First-principles data

compound  system  theory  remark  molecular adsorption energy (negative if bound) [eV]
amorphous SiO2 with 4.1 OH per nm²  bis(ethylcyclopentadienyl)ruthenium adsorbed on a full inhibitor layer of 2,2,6,6-tetramethyl-3,5-heptanedione (enol) (bound by Hthd + OH* → C11H19O2* + H2O; 1.4 per nm²), less one molecule per cell,, 1.45 nm² cell  ωB97M-V//r2SCAN+rVV10  not checked against measurements; one patch of a glass that a learned potential made; the slab has a lower form  -1.11